Calculations on the (100) surface of Mn2Au5 (space group C2/m) (9.0 Å film) with PBEsol yield a DOS within ~0.2 eV of EF of 0.440 states/eV per atom, a spin polarization ratio near the Fermi energy of -30.48 % and a largest single-site spin moment (m_max) of 3.992 μB.